Calculated properties

r²SCAN0 gives SrTaBr7 (space group No. 11) (remark: doubtful: the cells may differ in a second way, such as a distortion that only some of them made, so their differences needn't come from the stated change) a calculated minimum direct band gap of 3.102 eV.

PBEsol gives Na2AuCoO4 (space group No. 6) (pressurized to 2 GPa) a net magnetic moment μ of 0.0 μB/atom.

LDA predicts that K2N2Cl (space group No. 12) (+0.75% strain applied along the [100] axis) has a D(E) averaged from about 0.2 eV below to about 0.2 eV above EF of 0.483 states/eV per atom, a strain energy of 0.079 meV per atom and a uniaxial normal stress (compression negative) of 0.133 GPa.

HSE06+D3(BJ) predicts that C6N6O3 (space group No. 14) (pressurized to 6 GPa) (remark: without LO-TO splitting) has a highest optical phonon frequency at Γ of 2417 cm⁻¹.